First-principles data

| Crystal | Symmetry | Case | Functional | Remark | Result |
|---|---|---|---|---|---|
| Mg1 Se2 Zn1 | P-4m2, No. 115 | zinc-site gold, ordered alloy | DD-RSH-CAM | - | nearest-neighbour Au–Se distance, charge state +1 2.50 Å; off-centre displacement of the Au atom at charge +1 0.19 Å; nearest-neighbour Au–Se distance, charge state 0 2.48 Å; off-centre displacement of the Au atom at charge 0 0.38 Å; nearest-neighbour Au–Se distance, charge state -1 2.51 Å; off-centre displacement of the Au atom at charge -1 0.45 Å |
| bare Nb(110) | - | ordered monolayer of the phosphonic acid C6H7O3P (R-PO(OH)2 → RPO3H* + ½ H2, R = phenyl), 5.21 molecules per nm², 2 per cell | optB88-vdW on rev-vdW-DF2 geometries | not checked against measurements; a packing that reacted further is lower, so the layer may not last | energy of reaction per attached molecule starting from the unfunctionalised substrate and the gas (negative if downhill) -3.07 eV |
| post-reaction complex of the abstraction Al(CH3)3 + NH2 → Al(CH2)(CH3)2 + NH3 in the gas phase | - | multiplicity: doublet | PBE0-D3(BJ)//ωB97X-D3(BJ) | not checked against measurements | enthalpy at 298 K with respect to the infinitely separated reactants -131.1 kJ mol⁻¹ |
| InAl3P4 | P-43m | interstitial Cl, an ordered alloy | r2SCAN meta-GGA | - | Q_Bader(Cl), q = +1 -0.76 e; Q_Bader(Cl), q = -1 -0.99 e |
| GaAs | F-43m | interstitial Be at the Ga core of the 30° Shockley partial, Burgers vector 1/6⟨112⟩, line along ⟨110⟩, glide plane (111), core structure: glide set, with its core atoms paired along the line, one defect per 16.0 Å of line | r2SCAN meta-GGA | this method missed its lab check in Si; the core shifts or is rebuilt, so it depends on the defects' spacing | defect–dislocation interaction energy at defect charge q = 0, with attraction counted as positive 1.34 eV |
| 4H-SiC | P63mc, No. 186 | defect pair of interstitial nitrogen and silicon-site titanium, 4H, Si(k) site, q = 0, S = 1/2, approx. Cs symmetry | HSE06 hybrid DFT | - | summed spin population Σρ(C) 0.34 electrons; summed spin population Σρ(N) 0.50 electrons; summed spin population Σρ(Si) 0.18 electrons; summed spin population Σρ(Ti) -0.01 electrons |
| beta-Ga2O3 | C2/m, No. 12 | defect pair of gallium-site zinc and gallium-site tin, charge +1, spin 1/2, on the Ga site with 4 O at a mean 1.84 Å and the Ga site with 6 O at a mean 2.00 Å, about Cs symmetry, nucleus: Zn with 4 O at 1.87 to 2.02 Å, part of the defect, 2.02 Å from the atom with the most spin | HSE06 hybrid DFT | the isotropic part lacks core polarization | a_iso(⁶⁷Zn) -20.6 MHz; axial hyperfine parameter b(⁶⁷Zn) (where A∥ = a + 2b) 3.17 MHz |
| reaction Al(EtCp)* → Al* + (EtCp)* on Al-terminated NiAl(100) | - | - | rev-vdW-DF2 | the barrier may be far too high, as the path may not begin at the reactant's lowest pose | dTS(Al-C), breaking bond 2.21 Å; modulus of the imaginary harmonic frequency of the transition structure on a rigid slab 34 1/cm; zero-point energy correction to the forward activation energy 0.04 eV |
| monoclinic ZrO2 | P21/c, No. 14 | defect pair of zirconium-site niobium and zirconium-site germanium, charge -2, spin 1/2, about C1 symmetry, nucleus: Zr with 7 O at 2.05 to 2.28 Å, 3.42 Å from the atom with the most spin | r2SCAN on HSE06 geometries | - | site spin magnetisation (Voronoi-cell integration) 0.011 electrons |
| C1 Nb1 | Fm-3m, No. 225 | palladium diffusion by exchange with a vacancy, replacing carbon, with a carbon-site vacancy as its partner | PBEsol on r2SCAN geometries | the same calculation in r2SCAN missed its lab check; the ideal crystal is unstable in this method | activation energy of diffusion at a fixed vacancy concentration 3.00 eV |
| a-GeSe2 | - | reaction Se-Se + HCl → Se-Cl + H-Se of one molecule with one Se-Se bond, at one 2.4 Å bond picked for a low transition state, with the attacked Se bonded to 1 Ge and 1 Se, and the leaving Se to 1 Ge and 1 Se at an angle of 94° to the bond | r2SCAN+rVV10 | a learned potential made the glass; the highest of 2 saddles; rough, as the saddle's unstable mode wasn't resolved | zero-point energy (ZPE) contribution to the transition state energy, referenced to the isolated molecule and the empty glass 0.03 eV |
| a-Ta2O5 (4.7 OH/nm²) | - | C atom (in C4H10AlO; bonded to H, O and 2 C) of the adsorbed product of the step O-H* + AlMe2(OiPr) → O-AlMe(OiPr)* + CH4, 0.79 nm⁻² coverage | r2SCAN ΔSCF on r2SCAN+rVV10 geometries | its lab check passed, but had no case like this; one small patch, and a learned potential made the glass; the surface is metastable, as it has a lower form; the product may have lower forms | C 1s core ionization energy (relative to the vacuum level of the surface with no adsorbate, calibrated using one experimental peak) 290.80 eV |